Q: What does MACE-MPA-0 (machine-learned potential) give for Ga6N2P3As (P3m1) (+3% biaxial strain in the (0001) plane)?
A: The volume is 18.8 Å³ per atom.

Task: estimate the HSE06 hybrid DFT result for Ni3CuMo2Ti6 (I4mm).
Answer: volume 14.3 Å³ per atom